Simulation summary

At the rev-vdW-DF2//r2SCAN+rVV10 level, the reaction In-O-H* + TiCl4 → In-O-TiCl3* + HCl (next cycle's ligand exchange; following O-H* + InMe3 → O-InMe2* + CH4 and then O-InMe2* + H2O → O-InMe(OH)* + CH4 and then O-InMe(OH)* + H2O → O-In(OH)2* + CH4; the grafted In is bonded to one O and one OH of the surface) on α-cristobalite SiO2(101) at a hydroxyl coverage of 4.9 nm⁻² (one OH per silanol Si) (simulation cell of area 1.63 nm²) (remark: r2SCAN+rVV10 missed its lab check on barriers; a lower path may exist; other bonds change too; the starting surface has a lower form) shows an E_act (adsorbed reactants → TS) of 0.96 eV, an ETS relative to the separated reactants of -0.36 eV and a reverse energy barrier from the product state before desorption of 0.31 eV. At the r2SCAN+rVV10 level, the etch step (*Ge)2(*GeF)GeF + Br(g) → (*Ge)2GeBrF + *GeF• (Br• breaking the Ge-Ge dimer bond) on (2×1)-reconstructed Ge(100) carrying one F on every dimer atom (cell area 1.28 nm²) (remark: this method missed its lab check on barriers; no saddle was found; semilocal DFT tends to lower or remove radicals' barriers) shows an activation energy from the initial state of 0.00 eV.